Calculated properties

According to HSE12s, a Sr atom occupying a Nb lattice site in D022 NbPd3 (I4/mmm, #139) (1 out of 9) has a density of states N(E) averaged over approximately E_F ± 0.4 eV of 0.343 states/eV per atom. According to rVV10, a Zn atom occupying a Si lattice site in hexagonal yttrium disilicide (1 out of 16) has a density of states N(E) averaged over approximately E_F ± 0.4 eV of 0.490 states/eV per atom. According to EV93, a neutral Mn antisite on the Cu site in SrCuMnSe3 (P2_1/m, #11) (24-atom supercell) has a density of states N(E) averaged over approximately E_F ± 0.4 eV of 0.418 states/eV per atom, a spin polarisation of the electronic states near the Fermi level of 94.67 %, a cell spin magnetic moment of 22 μ_B and a largest local spin magnetic moment μ_spin of 4.103 μ_B. According to r2SCAN, a neutral Al antisite on the Mo site (next to 4 Al, 2 Cu and 8 Mo) in Mo5CuAl2 (P-4m2, #115) (32-atom supercell) has a density of states N(E) averaged over approximately E_F ± 0.4 eV of 0.566 states/eV per atom. At the PBEsol level, the neutral P vacancy (site 1 of 3) in Nb8As3P5 (Cmm2, #35) (32-atom supercell) shows a density of states N(E) averaged over approximately E_F ± 0.4 eV of 0.385 states/eV per atom. According to HSE06, a Ni atom occupying a Co lattice site in CoPtGeSi (Pmc2_1, #26) (1 out of 8) has a density of states N(E) averaged over approximately E_F ± 0.4 eV of 0.147 states/eV per atom. At the HSE06 level, a Bi atom occupying a Te lattice site (site 1 of 4) in NbWMo2Te8 (P-6m2, #187) (1 out of 32) (remark: doubtful: the cells may differ in a second way, such as a distortion that only some of them made, so their differences needn't come from the stated change) shows a density of states N(E) averaged over approximately E_F ± 0.4 eV of 0.300 states/eV per atom. At the HISS level, W substituting for Mo (next to 2 N) in Ta3Mo3CN3 (P4mm) (1 in 12) shows a density of states N(E) averaged over approximately E_F ± 0.4 eV of 0.270 states/eV per atom. At the optB88-vdW level, a Zn atom occupying a Mg lattice site in Mg3Rh3Ge (R-3m, #166) (1 out of 12) shows a density of states N(E) averaged over approximately E_F ± 0.4 eV of 0.230 states/eV per atom. At the r²SCAN+SOC level, the neutral Pt vacancy (9-fold site) in CaPt3P (Pm, #6) (30-atom supercell) shows a density of states N(E) averaged over approximately E_F ± 0.4 eV of 0.426 states/eV per atom. According to PBEsol, a neutral Pd antisite on the Mg site in Mg2Pd5Au5 (C2/m, #12) (36-atom supercell) has a density of states N(E) averaged over approximately E_F ± 0.4 eV of 0.465 states/eV per atom. According to MS-PBEl, La6CoRhC8 (P-1, #2) has a density of states N(E) averaged over approximately E_F ± 0.4 eV of 0.332 states/eV per atom.